Simulation summary

monoclinic HfO2, Cu interstitial defect next to an In dopant on a Hf site (Cu_i–In_Hf), charge +1, spin 1/2, about C1 symmetry, nucleus: O with 1 Cu at 1.90 Å, 2 Hf at 2.09 to 2.17 Å and 1 In at 2.25 Å, 1.9 Å from the atom with the most spin by DD-PBE0 on HSE06 geometries → isotropic ¹⁷O hyperfine coupling a -33.3 MHz, axial ¹⁷O hyperfine coupling b (A∥ = a + 2b) -16.9 MHz, quadrupole coupling eQVzz/h of ¹⁷O -3.27 MHz, net spin on the atom (in its Voronoi cell) 0.093 electrons